Simulation summary

We ran DFT-PBEsol on orthorhombic InMn₂B₂ [Cmmm] (+1.8% shear, axes [001] and [100]) and found that its average nearest-neighbor distance is 2.055 Å, its shortest In nearest-neighbour distance is 2.618 Å and its longest In bond length in the first coordination shell is 2.866 Å. We ran DFT-PBE on tetragonal Ni₃Pd₃CoMn [P-4m2] (-3% (001) biaxial strain, out-of-plane dimension fixed) and found that its average nearest-neighbor distance is 2.530 Å, its shortest Pd nearest-neighbour distance is 2.538 Å and its longest Pd bond length in the first coordination shell is 2.710 Å. We ran DFT-PBE on orthorhombic PtCoW₂P₂ [Pmn2₁] (-1.5% (001) biaxial strain, out-of-plane dimension fixed) and found that its average nearest-neighbor distance is 2.249 Å, its shortest Co nearest-neighbour distance is 2.163 Å and its longest Co bond length in the first coordination shell is 2.177 Å. When monoclinic SnPbF₄ [P2₁] is calculated with DFT-PBE (remark: doubtful), the average nearest-neighbor distance is 2.199 Å. We ran DFT-PBE on monoclinic ordered In₀.₂₅Ga₀.₇₅As₀.₅Sb₀.₅ [Pm] (+2.25% shear, axes [001] and [010]) and found that its average nearest-neighbor distance is 2.588 Å, its shortest Ga nearest-neighbour distance is 2.532 Å and its longest Ga bond length in the first coordination shell is 2.714 Å. When GeSiO4 [P21] (-3.6% biaxial strain in the (100) plane, other dimensions held) is calculated with DFT-PBE (remark: doubtful), the average nearest-neighbor distance is 1.685 Å, the shortest Ge nearest-neighbour distance is 1.767 Å and the longest Ge bond length in the first coordination shell is 1.780 Å. When rhombohedral Hg₇S₆Se [R3m] (constrained to the Cd₇S₆Se lattice) is calculated with DFT-PBE, the average nearest-neighbor distance is 2.574 Å and the Hg-site bond length averaged over the 4 nearest neighbours is 2.586 Å. We ran DFT-PBE on SnGe9Si6 [P3m1] (+1% uniaxial strain along [0001], other dimensions held) and found that its average nearest-neighbor distance is 2.460 Å, its shortest Ge nearest-neighbour distance is 2.418 Å and its longest Ge bond length in the first coordination shell is 2.577 Å. We ran DFT-PBEsol on orthorhombic WB₄ [Immm] (+1.5% (001) biaxial strain, out-of-plane dimension fixed) and found that its average nearest-neighbor distance is 1.876 Å, its shortest B nearest-neighbour distance is 1.792 Å and its longest B bond length in the first coordination shell is 1.948 Å. We ran DFT-PBE on tetragonal PbLi₂NP [P4/mmm] (constrained to the Li₂PbNAs lattice) and found that its average nearest-neighbor distance is 2.312 Å and its P-site bond length averaged over the 12 nearest neighbours is 3.084 Å. When trigonal Co₂Ir [P3m1] (-3% (0001) biaxial strain, out-of-plane dimension fixed) is calculated with DFT-PBE, the average nearest-neighbor distance is 2.497 Å, the shortest Co nearest-neighbour distance is 2.425 Å and the longest Co bond length in the first coordination shell is 2.593 Å. We ran DFT (LDA) on monoclinic Al₃In₂CuO₈ [Cm] (-1.5% (001) biaxial strain, out-of-plane dimension fixed) and found that its average nearest-neighbor distance is 1.857 Å, its shortest O nearest-neighbour distance is 1.753 Å and its longest O bond length in the first coordination shell is 2.085 Å.